DFT results

crystal  space group  theory  calculated band gap E_g [eV]
AlCuGeTe4  #82  HSE06  0.80